SnPb3Se2Te2 in Cmmm, no. 65 by MACE-MPA-0 (machine-learned potential) (remark: without LO-TO splitting) → top zone-centre optical mode 117 1/cm